First-principles data

Q: What does r2SCAN give for ordered Co2WSi0.5Ge1.5 [Amm2]?
A: The mean distance from Ge to its 5 nearest neighbours is 2.288 Å.

Q: What does r2SCAN give for ordered Co2HfSi1.5Ge0.5 [Amm2]?
A: The mean distance from Ge to its 5 nearest neighbours is 2.301 Å.

Q: What does PBEsol give for ordered GdPd2Si0.5Ge1.5 [Amm2]?
A: The mean distance from Ge to its 5 nearest neighbours is 2.479 Å.